First-principles data

AlCoTa (P-62m) was studied in DFT (r2SCAN), where its EFG V_zz (Ta) equals -21.4 ×10²¹ V/m², its asymmetry parameter of the electric field gradient at Ta equals 0.70, its Ta quadrupolar coupling constant C_Q (absolute value) equals 1643 MHz, its maximum tantalum nuclear quadrupole resonance (NQR) frequency equals 334 MHz, its EFG V_zz (Al) equals 1.54 ×10²¹ V/m² and its asymmetry parameter of the electric field gradient at Al equals 0.05.

Within r2SCAN+rVV10, Br2Cl2PdTl2 (Cmmm) is found to have an EFG V_zz (Tl) of 3.50 ×10²¹ V/m², an asymmetry parameter of the electric field gradient at Tl of 0.93, an EFG V_zz (Br) of 33.9 ×10²¹ V/m², an asymmetry parameter of the electric field gradient at Br of 0.06, a Br quadrupolar coupling constant C_Q (absolute value) of 253 MHz and a maximum bromine nuclear quadrupole resonance (NQR) frequency of 127 MHz.

Within DFT (r2SCAN), C6CoK2N6Na (P21/c) is found to have an EFG V_zz (K) of -1.10 ×10²¹ V/m², an asymmetry parameter of the electric field gradient at K of 0.88, a K quadrupolar coupling constant C_Q (absolute value) of 1.60 MHz, a maximum potassium nuclear quadrupole resonance (NQR) frequency of 0.896 MHz, an EFG V_zz (Na) of -0.169 ×10²¹ V/m² and an asymmetry parameter of the electric field gradient at Na of 0.29.

CuScSnTe3 (P21/m) was studied in r2SCAN+rVV10, where its EFG V_zz (Cu) equals 1.21 ×10²¹ V/m², its asymmetry parameter of the electric field gradient at Cu equals 0.36, its Cu quadrupolar coupling constant C_Q (absolute value) equals 6.41 MHz, its maximum copper nuclear quadrupole resonance (NQR) frequency equals 3.27 MHz, its EFG V_zz (Sc) equals -1.10 ×10²¹ V/m² and its asymmetry parameter of the electric field gradient at Sc equals 0.00.